When cleavage of hydrogen from surface-bound PH₂, with PH and H both staying adsorbed, on CoSi₂(111) terminated by silicon is calculated with r2SCAN+rVV10//rev-vdW-DF2 (remark: the same calculation in rev-vdW-DF2 missed its lab check; the barrier may be too low, as DFT didn't follow the whole path), the activation energy from the adsorbed reactant is 0.56 eV. We ran harmonic transition-state theory on RPBE//rev-vdW-DF2 on BN(CH₃)₂* dissociation to N(CH₃)₂* + B* at the (110) surface of molybdenum and found that its log10 k_fwd (s⁻¹) at 200 °C is -1.2, its log10 k_fwd (s⁻¹) at 300 °C is 1.3, its log10 k_fwd (s⁻¹) at 400 °C is 3.0 and its log10 k_b (s⁻¹ per site, unit coverages) at 300 °C is 6.6. When transfer of PF₃ from adsorbed Co(PF₃) to the Co(0001) surface, leaving a Co adatom is calculated with harmonic transition-state theory on rev-vdW-DF2 (remark: this method missed its lab check on barriers; a bond is so stretched that an adsorbate may be little more than its pieces; a ligand is bound by another atom than usual; no saddle, as the path falls straight to the products), the log10 k_fwd (s⁻¹) at 200 °C is 12.6, the log10 k_fwd (s⁻¹) at 300 °C is 12.5 and the log10 k_fwd (s⁻¹) at 400 °C is 12.5. We ran RPBE on r2SCAN geometries on In_Ru at the unstable stacking fault along the 1/3[1̄21̄0] slip path on (101̄0) in elemental ruthenium (Ru) (#194) (remark: not checked against measurements) and found that its segregation energy at the site closest to the fault plane (negative = bound) is -0.716 eV. When W interstitial at the 90° Shockley partial dislocation in elemental silicon (Si) (#227) (Burgers vector 1/6⟨112⟩, line along ⟨110⟩, glide plane (111), core structure: glide set, with the double-period reconstruction, one defect per 15.4 Å of line) is calculated with DFT (r2SCAN) (remark: this method missed its lab check), the defect–dislocation binding energy for q = 0, positive for attraction is 0.48 eV and the defect–dislocation binding energy for q = +1, positive for attraction is 0.47 eV. When SiH₄ adsorbed on the α-cristobalite SiO₂ (101) surface (4.9 single silanols nm⁻²) (non-dissociative adsorption, θ = 0.61 nm⁻²) is calculated with RPA@PBEsol//r2SCAN+rVV10 (remark: not checked against measurements), the electronic adsorption energy ΔE_ads, exothermic negative is -0.15 eV. When the reaction HN(CH3)2* → CH3NHCH2* + H* on Ir(111) is calculated with harmonic transition-state theory on rev-vdW-DF2 (remark: this method missed its lab check on barriers), the log10 k_fwd (s⁻¹) at 200 °C is 5.7, the log10 k_fwd (s⁻¹) at 300 °C is 6.9, the log10 k_fwd (s⁻¹) at 400 °C is 7.8, the log10 k_b (s⁻¹ per site, unit coverages) at 300 °C is 4.1 and the log10 of the reactive uptake coefficient per gas-surface collision at T = 300 °C is 0.0. We ran DFT (r2SCAN) on interstitial H (charge 0; with a neutral H atom or a hole on O) in amorphous Ga-Zn oxide (Ga:Zn = 1:2) (remark: not checked against measurements; a learned potential made the glass; such forms are almost never the stable ones; some sites aren't minima in HSE06; some sites ionize in HSE06) and found that its standard deviation σ of the entire electron paramagnetic resonance spectrum due to indium, gallium and hydrogen hyperfine splittings, mean of 8 sites is 12.5 mT, its total In, Ga and H hyperfine broadening of the ESR signal (1σ), lowest of 8 sites is 5.2 mT, its σ of the entire EPR pattern (In, Ga and H hfs), max of 8 sites is 18.0 mT and its 1σ spread over 8 sites in the rms width of the full EPR spectrum due to In, Ga and H hyperfine splittings is 4.2 mT. We ran HSE06 ΔSCF on r2SCAN+rVV10 geometries on an I atom (bonded to Zn of the surface; accepting an H bond from O) of reacted SiH2I2 (split into SiH2 (on O), I (on Zn) and I (on In)) on amorphous InGaZnO₄ surface with OH at an areal density of 6.9 nm⁻² (adsorbed at an areal density of 0.86/nm²) (remark: its lab check passed, but had no case like this; one small patch, and a learned potential made the glass; the surface is metastable, as it has a lower form; other products may be lower) and found that its I 3d5/2 core-electron binding energy (CEBE) from the adsorbate-free substrate's vacuum level on a scale anchored to one measured line is 623.89 eV. We ran RPBE on rescaled rev-vdW-DF2 geometries on the Br_Al defect 2.1 Å beneath the Al/Ru-terminated (110) surface of RuAl (remark: the same calculation in rev-vdW-DF2 missed its lab check on pure metals) and found that its Br_Al defect formation energy with chemical potentials fixed by gas-phase HBr minus ½ H₂ for Br and the elemental solid for Al is 4.99 eV and its energy of the impurity at this site relative to the same kind of site 4.2 Å deep (negative means more stable here) is -0.02 eV. We ran LAK on r2SCAN geometries on a Ga atom (bonded to 4 O; 3.69 Å from the defect) at interstitial H (charge -1; as H on metal; nearest metals Ga at 1.7 Å, Ga at 1.7 Å, Ga at 2.8 Å, Ga at 3.1 Å and Zn at 3.3 Å) in amorphous In-Ga-Zn oxide (In:Ga:Zn = 2:1:1) (remark: such values missed their lab check; a learned potential made the glass; usually not the lowest form at this charge) and found that its NQCC C_Q for Ga-71 is -16.9 MHz. We ran r2SCAN ΔSCF on r2SCAN+rVV10 geometries on a surface Al atom (bonded to 2 F and 3 O; 1.6 Å below the adsorbate-free surface's top heavy atom; one of 2 alike) beside reacted BCl3 (split into BCl2 (on O) and Cl (on Al)) on amorphous Al₂O₃ with 7.2 F atoms/nm² (adsorbed at an areal density of 0.90/nm²) (remark: its lab check passed, but had no case like this; one small patch, and a learned potential made the glass; the surface is metastable, as it has a lower form; its calibration, in a metal, may not carry over; other products may be lower) and found that its Al 2p3/2 core-electron binding energy (CEBE) from the adsorbate-free substrate's vacuum level on a scale anchored to one measured line is 81.98 eV.